First-principles data

| Crystal | Space group | Functional | Result |
|---|---|---|---|
| Nb2Cr3C2 | C2/m | r2SCAN | mean Nb–neighbor distance (2 nearest neighbors) 2.378 angstrom |
| TlVNb4 | #38 | r2SCAN | mean Nb–neighbor distance (2 nearest neighbors) 2.713 angstrom |
| Nb3Ti3C2As2 | #8 | r2SCAN | mean Nb–neighbor distance (2 nearest neighbors) 2.169 angstrom; mean Ti–neighbor distance (2 nearest neighbors) 2.191 angstrom |